Fe on the Si site in zinc blende carborundum (net spin 4 μB at charge 0 and 5 μB at charge -1) was studied in r²SCAN (remark: such barriers missed their lab check, and real ones can be far lower), where its E_b,n (classical, CC diagram, q = 0 before capture) equals 0.18 eV, its Marcus-theory energy barrier to electron capture, initial charge 0 equals 0.25 eV and its activation barrier for capture of a hole at charge -1, Marcus model equals 0.37 eV.